With ωB97M-V//ωB97X-D3(BJ), we obtain for the gas-phase insertion WH2Cp2 + GeH2 → WH(GeH3)Cp2 (remark: this method missed its lab check on transition metals' reaction enthalpies) a reaction enthalpy at 298 K of -197.4 kJ/mol, a Gibbs energy of reaction at 100 °C and 1 bar of -137.7 kJ/mol, a Gibbs energy of reaction at 200 °C and 1 bar of -121.2 kJ/mol, a Gibbs energy of reaction at 300 °C and 1 bar of -104.9 kJ/mol and a Gibbs energy of reaction at 400 °C and 1 bar of -88.6 kJ/mol.
With HISS, we obtain for a Si vacancy near the interface of a pseudomorphically strained Si layer on Si0.75Ge0.25(001) (2.1 Å from the interface 1 plane, in Si0.75Ge0.25, coordinated to 4 Si) (remark: one site in one model; shallow levels aren't counted; a nearby site is lower; a lower state of another sort isn't counted) a stable charge with the Fermi level at the VBM of Si0.75Ge0.25 of 1 e and a stable charge with the Fermi level at the CBM of Si0.75Ge0.25 of -2 e.
Calculations on 1L MgCl2 on 1L PtS2 with parallel alignment and AbC-AbC stacking order (stacking listed bottom to top, anions in uppercase, layers strained to a common in-plane lattice constant) with LDA (remark: not checked against measurements) yield an interlayer spacing between the facing atomic planes of 2.917 Å, an electrostatic potential step (vacuum above minus below) of 268.7 mV, an interlayer shear mode of rigid layers of 21.0 cm-1 and an interlayer breathing mode of rigid layers of 35.1 cm-1.
Calculations on P at the coherent Cu(111)/bilayer h-BN interface (one solute per 0.66 nm² of interface, lattice-matched at 1:1 surface cells with a 0° twist, mismatch strain of 0.7% and 0.7% taken up by BN) with r2SCAN+rVV10 (remark: the same calculation in r2SCAN missed its lab check; an idealized interface, with no sites tried inside the BN) yield a Rice-Wang change in the work of separation per solute atom (negative if embrittling) (solute on the Cu fracture surface) of -0.01 eV and a change in the work of separation per area (solute on the Cu fracture surface) of 0.00 J/m².
With PBEsol on HSE06 geometries, we obtain for an N vacancy (charge +1; 0.7 Å into the amorphous Si2N2O from the interface; nearest its centre are O at 0.4 Å, Si at 1.6 Å and Si at 2.1 Å) in a stack of Si2N2O on Si(001) (remark: atoms' shifts narrowly missed their lab check; one small model of the interface; atoms move off their sites) an initial-state O 1s binding-energy shift caused by the defect (one atom 0.4 Å from the defect's centre) of 0.43 eV, an initial-state Si 2p binding-energy shift caused by the defect (one atom 1.6 Å from the defect's centre) of 0.40 eV, an initial-state Si 2p binding-energy shift caused by the defect (one atom 2.1 Å from the defect's centre) of 0.05 eV, an initial-state N 1s binding-energy shift caused by the defect (one atom 2.6 Å from the defect's centre) of 0.18 eV, an initial-state Si 2p binding-energy shift caused by the defect (one atom 2.6 Å from the defect's centre) of 0.21 eV and an initial-state N 1s binding-energy shift caused by the defect (mean over 2 atoms 2.7 Å from the defect's centre, the lower in value of 2 sorts there) of 0.10 eV.
With optB86b-vdW on r2SCAN geometries, we obtain for Hf migration by the vacancy mechanism in Ti (P63/mmc) (on Ti's site, paired with a vacancy of Ti) (remark: not checked against measurements; a structure wasn't relaxed in its final electronic state) a migration barrier (within the (001) plane) of 0.53 eV, a upper bound on the migration barrier (in all three dimensions) of 0.53 eV, a top of the highest hop in which the guest moves (above the lowest guest-vacancy pair) of 0.32 eV and a solute-vacancy binding energy (positive if they attract) of 0.10 eV.
With RPBE ΔSCF on r2SCAN+rVV10 geometries, we obtain for a C atom (bonded to 3 H and C; one of 6 alike) of intact adsorbed Mo(NtBu)2(NMe2)2 on pristine Mo(110) (surface coverage 0.65 nm⁻²) (remark: not checked against measurements; at best metastable, as a reacted form is lower) a core-level C 1s binding-energy shift (relative to C bonded to 3 H and C in gaseous Mo(NtBu)2(NMe2)2, after adding the adsorbate-free surface's work function) of -0.71 eV.
Calculations on a substitutional vanadium impurity at the Zr site in zircon (ZrSiO4) with r2SCAN with HSE06 band edges (remark: a further charge may be stable; this method missed its lab check) yield a highest stable charge of 1 e and a lowest stable charge of -2 e.
With ωB97M-V//ωB97X-D3(BJ), we obtain for the gas-phase dissociation V(tBu)Cl3 → V(tBu)Cl2 + Cl (remark: not checked against measurements) a bond dissociation energy at 0 K of 3.32 eV.
Calculations on a lone Ag adatom at a square-microfaceted A step on Ni(111) with transition-state theory on r2SCAN+rVV10 with RPBE's prefactor (remark: this method missed its lab check on barriers) yield a rate per path of descending the step by a hop (25 °C) of 22000 s⁻¹, a rate per path of descending the step by a hop (100 °C) of 780000 s⁻¹, a rate per path of descending the step by a hop (250 °C) of 4.5e+07 s⁻¹ and a rate per path of descending the step by a hop (400 °C) of 4.3e+08 s⁻¹.
With binary-encounter-Bethe (BEB) theory on G0W0 levels//ωB97X-D3(BJ), we obtain for gaseous SiH3(NEtMe) (name: (ethylmethylamino)silane) (remark: this method missed its lab check) a peak total electron-impact ionization cross section of 15.7 Å².
With r2SCAN, we obtain for a Ga atom (bonded to 5 O; 2.49 Å from the defect) at interstitial H (charge -1; as a hydroxyl; nearest metals Zn at 2.4 Å, Ga at 2.5 Å, Ga at 2.6 Å, Zn at 2.7 Å and Ga at 3.0 Å) in a-GaZnO (Ga:Zn = 1:1) (remark: such values missed their lab check; a learned potential made the glass; metals trap two of the electrons; includes a lasting rearrangement of the glass; the sign means little, as η is near 1) a quadrupole coupling C_Q of ⁷¹Ga of 14.7 MHz and a field-gradient asymmetry η of 0.91.
With PBEsol ΔSCF on r2SCAN+rVV10 geometries, we obtain for a C atom (in C13H17O4Zr; bonded to H, 2 C and Zr; C-C 1.41 to 1.42 Å, C-Zr 2.52 Å; one of 4 alike) of the adsorbed product of the step O-Zr(MeCp)2(OMe)* + O3 → O-Zr(MeCp)(OMe)(MeCpO3)* (earlier: Zr(MeCp)2Me(OMe) binds at O-H and loses Me as CH4) on (101) surface of α-cristobalite SiO2 with a single-silanol density of 4.9 nm⁻² (surface coverage 0.61 nm⁻²) (remark: its lab check passed, but had no case like this; the product may have lower forms) a core-level C 1s binding energy (from the vacuum level of the adsorbate-free surface, calibrated to one measured line) of 290.61 eV.
With rev-vdW-DF2, we obtain for adsorbed cyclo[CH(SiI3)CHCHCHCH] → adsorbed cyclopentadienyl + adsorbed SiI3 on NiSi(010), Ni/Si-terminated, axes b < a < c (remark: this method missed its lab check) an activation barrier from the adsorbed reactant of 0.98 eV and an energy of the transition state relative to the gas-phase reactant of -1.57 eV.
Calculations on F-43m BAs containing 5.7×10²⁰ cm⁻³ of Sn_B defects (1.56% of B sites) (periodic charge-neutral doping, pristine r2SCAN lattice constants, SOC not included) with LAK on r2SCAN geometries (remark: the same calculation in HSE06 missed its lab check) yield a calculated change in the band gap (undoped host with as many electrons in jellium) of -0.004 eV, an optical effective mass (undoped host with as many electrons in jellium) of 0.335 m_e and a unscreened plasma energy (undoped host with as many electrons in jellium) of 1.53 eV.
With HSE06, we obtain for a pair made of a substitutional Mg impurity at the Al site and a substitutional Ge impurity at the Al site (Mg_{Al}–Ge_{Al}) in AlN (charge -1, spin 1/2, about C1 symmetry, nucleus: N with 3 Al at 1.87 to 1.89 Å and 1 Ge at 1.99 Å, 1.99 Å from the atom with the most spin) (remark: this charge is never the stable one) an isotropic ¹⁴N hyperfine coupling a of 77.4 MHz, an axial ¹⁴N hyperfine coupling b (A∥ = a + 2b) of 6.36 MHz, a quadrupole coupling eQVzz/h of ¹⁴N of 1.43 MHz, a field-gradient asymmetry η of 0.24, a net spin on the atom (in its Voronoi cell) of 0.146 electrons and a net s spin on the atom (in its PAW sphere) of 0.025 electrons.
Calculations on an N dangling bond (backed by two Si) with added CH3 near the interface of Si4O5N2 on Si(001) (within non-crystalline Si4O5N2, 4.5 Å from interface no. 2) with HISS (remark: one site in one model; shallow levels aren't counted; a lower structure may be missing) yield a stable charge across the gap of Si of 0.00 e.
With transition-state theory with Eckart tunneling on PBE0-D3(BJ)//ωB97X-D3(BJ), we obtain for the gas-phase addition W((CH3)3CN)2(N(CH3)2)2 + CH3OH → W((CH3)3CNH)((CH3)3CN)(N(CH3)2)2(CH3O) (remark: not checked against measurements; may be far slower at low pressure) a log10 of the rate constant in cm³ molecule⁻¹ s⁻¹ (100 °C, high-pressure limit) of -19.9, a log10 of the rate constant in cm³ molecule⁻¹ s⁻¹ (200 °C, high-pressure limit) of -19.1, a log10 of the rate constant in cm³ molecule⁻¹ s⁻¹ (300 °C, high-pressure limit) of -18.5 and a log10 of the rate constant in cm³ molecule⁻¹ s⁻¹ (400 °C, high-pressure limit) of -18.0.
With r2SCAN ΔSCF on r2SCAN+rVV10 geometries, we obtain for an O atom (in C4FeO4; bonded to C; 3.8 Å above the adsorbate-free surface's top heavy atom; one of 2 alike) of the adsorbed product of the step Fe(CO)5 → Fe(CO)4* + CO on hydroxylated α-Al2O3(0001), with 15.3 bridging OH per nm² (coverage 0.73 per nm²) (remark: not checked against measurements; the product may have lower forms) an initial-state part of the O 1s shift (relative to O bonded to C in gaseous Fe(CO)5, a mean over 5 such atoms) of -1.75 eV.
With r2SCAN+rVV10, we obtain for pyridine adsorbed on bare amorphous HfO2 (coverage 0.84 per nm², intact) (remark: one small patch, and a learned potential made the glass) a shortest bond from adsorbate N to surface Hf of 2.32 Å and a largest change in C-N bond length on adsorption of 0.012 Å.
With G0W0@ωB97X-D3(BJ)//ωB97X-D3(BJ), we obtain for gaseous Me-amd (name: the neutral radical of the N,N'-dimethylacetamidinato ligand) (remark: not checked against measurements) a binding energy of occupied level 13 (counted from the highest, with levels of like energy grouped) of 15.9 eV, a binding energy of occupied level 14 (counted from the highest, with levels of like energy grouped) of 15.9 eV, a binding energy of occupied level 15 (counted from the highest, with levels of like energy grouped) of 16.4 eV, a binding energy of occupied level 16 (counted from the highest, with levels of like energy grouped) of 17.3 eV, a binding energy of occupied level 17 (counted from the highest, with levels of like energy grouped) of 21.5 eV and a binding energy of occupied level 18 (counted from the highest, with levels of like energy grouped) of 22.5 eV.
With r2SCAN, we obtain for an In atom (with a share of the trapped electrons; neighbours O at 2.12, 2.16, 2.24 and 2.26 Å; nearest metal In at 2.92 Å; 2.81 Å from the defect) at interstitial H (charge -1; as a hydroxyl; nearest metals Zn at 2.5 Å, Zn at 2.6 Å, Zn at 2.6 Å, In at 2.7 Å and In at 2.8 Å) in a-InZnO (In:Zn = 2:1) (remark: a learned potential made the glass; it may ionize in a larger cell; metals trap two of the electrons, and in HSE06 such forms are almost never as stable as charge +1) a gain of s electrons in the atom's sphere (relative to the same atom without the defect) of 0.12.
With HSE06 on r2SCAN geometries, we obtain for an In atom (bonded to 6 O at 2.12 to 2.27 Å) in amorphous oxide with a metal composition of In:Ga:Zn = 10:1:1 (pristine structure from quench run 6) (remark: such values missed their lab check, which had only other elements; a learned potential made the glass) a quadrupole coupling C_Q of ¹¹⁵In of 192 MHz.
With CCSD(T)//ωB97X-D3(BJ), we obtain for the gas-phase dissociative ionization e⁻ + SbH(tBu)2 → SbH(tBu)⁺ (rearranged) + tBu + 2 e⁻ (remark: not checked against measurements) a thermochemical threshold energy at 0 K of 9.66 eV.
Calculations on an Au dopant on a N site in tetragonal TiTaN2 (I41/amd, tetragonal) (chemically ordered alloy) with optB86b-vdW on r2SCAN geometries (remark: not checked against measurements) yield a solution energy (against bulk Au and N2) of 7.48 eV.
Calculations on O interstitial in amorphous In-Ga-O (In:Ga = 3:1) (site hosting a peroxo group at defect charge 0, one O neighboring Ga at 2.07 Å and In at 2.25 and 2.61 Å, its partner In at 2.05 and 2.19 Å, Fermi level at the bottom of the conduction band, with respect to 1/2 O2) with HISS (remark: a learned potential made the glass; not checked against measurements, and a related check on crystals missed; one site in one model; includes a lasting rearrangement of the glass) yield a formation energy (charge -2) of -1.07 eV.
With binary-encounter-Bethe (BEB) theory on Hartree-Fock orbitals with an ωB97M-V threshold, we obtain for gaseous BMe2Ph (name: dimethyl(phenyl)borane) (remark: not checked against measurements) an electron energy at the peak of the ionization cross section of 74 eV.
Calculations on Mn substituting for Ru at the coincidence interface of RuAl(110) with Ti(0001) (one solute atom per 1.26 nm², matched at 10:18 surface cells, rotated by 5.3°, Ti strained by -2.2% and -4.2%) with PBEsol (remark: the same calculation in r2SCAN missed its lab check; an idealized interface, with no sites tried inside the Ti; the conductor would break within itself first) yield a Rice-Wang change in the work of separation per solute atom (negative if embrittling) (solute on the RuAl fracture surface) of -0.44 eV.
With PBEsol, we obtain for layered hexagonal AlN alloyed with Sr and Sn (8.33% and 8.33% of the cation sublattice, respectively), flat layers imposed (fully relaxed, single Al40Sr4Sn4N48 SQS) (remark: the same calculation in HSE06 missed its lab check) a calculated band gap (counting any defect levels) of 1.70 eV.
Calculations on an O atom (bonded to 2 Ga and 1 Zn; 3.18 Å from the defect) at an O vacancy holding one H (charge +1; as H on metal; the missing O was bonded to 3 Ga; nearest metals Ga at 1.7 Å, Ga at 2.3 Å, Ga at 2.5 Å, Ga at 2.9 Å and Ga at 3.3 Å) in a-GaZnO (Ga:Zn = 5:1) with HSE06 on r2SCAN geometries (remark: such values missed their lab check; a learned potential made the glass) yield a quadrupole coupling C_Q of ¹⁷O of 6.54 MHz.
With r2SCAN, we obtain for an interstitial Zn atom (Zn_{i}) in Ti2AlN (P63/mmc, No. 194) (remark: not checked against measurements) a solution energy (against bulk Zn) of 1.55 eV.
With HSE06 (relaxed in HSE06), we obtain for H interstitial in 4:1:1 (In:Ga:Zn) amorphous In-Ga-Zn oxide (realization no. 1 of the 174-atom cell, electron chemical potential at the CBM, atomic reference ½H2) (remark: a learned potential made the glass; not checked against measurements) a formation energy at the most stable site (charge -1, counting only the hydride at -1) of 0.93 eV.